According to hybrid DFT (HSE06), a Ge monovacancy in the vicinity of the Si0.5Ge0.5(001)/SiO2 interface with Si0.5Ge0.5 epitaxially strained to Si (2.1 Å into the Si0.5Ge0.5 from interface 1, at a site bonded to 2 Ge + 2 Si) (remark: one site in one model; the defect moves or rebonds away from this site; includes a wider rearrangement of the stack; the carrier is trapped on other atoms nearby; its rebonding leaves an atom further out short of a bond; this method missed its lab check; includes rebonding) has a vertical charge transition level above the Si0.5Ge0.5 VBM (charge -1 → 0) of -0.09 eV, a lattice relaxation energy following the vertical -1 → 0 transition of 0.40 eV and a mass-weighted displacement ΔQ between charge states 0 and -1 of 11.0 amu^½ Å.
At the hybrid DFT (HSE06) level, a Si vacancy near the interface of coherently strained Si0.5Ge0.5 on a Si(001) substrate (4.8 Å into the Si from interface 1, at a site bonded to 4 Si) (remark: one site in one model; this method missed its lab check) shows a vertical charge transition level above the Si0.5Ge0.5 VBM (charge 0 → -1) of 0.44 eV, a lattice relaxation energy following the vertical 0 → -1 transition of 0.21 eV, a vertical charge transition level above the Si0.5Ge0.5 VBM (charge -1 → 0) of -0.05 eV, a lattice relaxation energy following the vertical -1 → 0 transition of 0.28 eV and a mass-weighted displacement ΔQ between charge states 0 and -1 of 6.3 amu^½ Å.